Simulation summary

BaSi2-type barium digermanide
functional: HSE
theoretical band gap: 1.0 eV
lab value: band gap = 1.0 eV (orthorhombic)

AlPt3Fe2 (1 0 3) surface [P4/mmm], slab: large
functional: r²SCAN
oxygen adsorption energy calculated with the r²SCAN functional: -0.343 eV

SrY2O4 [Pnma], Cd on Y's site
functional: r2SCAN, against HSE06's band edges
acceptor CTL w.r.t. VBM: 0.95 eV
deepest defect level measured from the nearest band edge: 0.95 eV

Ga3Pd5 (2 0 1) surface [Pbam]
functional: r²SCAN
remark: on (201), next to Pd
dissociation barrier of adsorbed H2S (r2SCAN): 0.27 eV
final-state energy for H2S dissociation onto adjacent sites (r2SCAN): -1.08 eV
transition-state energy E_TS for dissociative adsorption of H2S (r²SCAN): -0.367 eV

TiAg2TeO6 [R3], neutral O vacancy defect (v_O)
functional: HSE
total magnetic moment change ΔM upon vacancy formation: 0.00 μ_B

IrHo [Pm-3m]
functional: revTPSS
remark: 4f moments left out
net magnetic moment μ: 0.0 μB per atom

lithium hexaboride (1 1 1) surface [Pm-3m]
functional: r²SCAN
work function Φ: 5.6 eV

potassium monouranate [I4/mmm]
functional: TASK
theoretical energy difference ΔE_g between the smallest direct and fundamental band gaps in TASK: 0.05 eV